r²SCAN+rVV10 with PBEsol's Born charges and ε∞ predicts that rutile TiO₂ with 2 La_Ti and 1 V_O per 8-f.u. cell (lowest arrangement found, (001) film at -2% biaxial strain, space group P1, the ideal rutile cell's axes a ≤ b, single domain at 0 K and fixed strain) (remark: this method missed its lab check; the rutile cell is partly reconstructed; undoped rutile TiO2 comes out much too soft) has a static relative permittivity εr (lowest principal value) of 14.3, a middle eigenvalue of ε_static of 26.3 and a largest eigenvalue of the static dielectric tensor of 26.5. GGA-PBEsol gives Sn-doped rutile TiO₂ (1 Sn replacing Ti in 8 formula units) ((110) film at +2% biaxial strain, space group Cm, the ideal rutile cell's axes a ≤ b, single domain at 0 K and fixed strain) (remark: the same calculation in r2SCAN+rVV10 missed its lab check; the cell is polar, so this may be a frozen ferroelectric's response; undoped rutile TiO2 comes out much too soft) a static relative permittivity εr (lowest principal value) of 85.0, a middle eigenvalue of ε_static of 99.0 and a largest eigenvalue of the static dielectric tensor of 203. r²SCAN+rVV10 with PBEsol's Born charges and ε∞ gives Zr-substituted perovskite SrTiO₃ (1 Zr on Ti sites per 4 formula units) ((001) film at +2% biaxial strain, space group P1, pseudocubic axes a ≤ b, single domain at 0 K and fixed strain) (remark: this method missed its lab check; for one orientation of the dopants; the cell is polar, so this may be a frozen ferroelectric's response; omits the quantum motion that keeps real SrTiO3 non-polar) a static relative permittivity εr (lowest principal value) of 49.0, a middle eigenvalue of ε_static of 65.5 and a largest eigenvalue of the static dielectric tensor of 75.1. GGA-PBEsol predicts that anatase TiO2 with 1 W for Ti and 2 N for O in 8 formula units (lowest arrangement found, stress-free, space group Cm, the ideal anatase cell's axes a ≤ b, single domain at 0 K and fixed strain) (remark: the same calculation in r2SCAN+rVV10 missed its lab check) has a static relative permittivity εr (lowest principal value) of 28.2, a middle eigenvalue of ε_static of 55.7 and a largest eigenvalue of the static dielectric tensor of 63.9.